Computed values

formula	space group	system	functional	remark	result
zinc-blende GaAs	F-43m	Ga on As's site next to N on As's site, charge -2, atom: Ga with 4 Ga at 2.36 to 2.40 Å, part of the defect	DFT (r2SCAN)	-	ground-state Bader charge of Ga -0.04 e; shift in the QTAIM atomic charge of Ga from its value in the defect-free crystal -0.71 e
pristine (010) facet of β-phase Ga2O3	-	surface Ga atom (bonded to 3 O, and to I of the adsorbate; 0.1 Å below the adsorbate-free surface's top heavy atom; one of 2 alike) beside reacted SiH2I2 (split into SiH2 (on O) and 2 × I (on Ga)), adsorbed at an areal density of 0.73/nm²	r²SCAN on r²SCAN+rVV10 geometries	the surface is metastable, as it has a lower form; other products may be lower	ground-state Bader charge of Ga 1.74 e; net Bader charge of the core-ionized gallium atom, core-hole charge included 2.01 e; range of initial-state Ga 2p3/2 core-level shifts among like atoms (max − min) 0.33 eV